1. Ag3FeF8 (P1): HSE06 hybrid DFT computed band gap 0.9 eV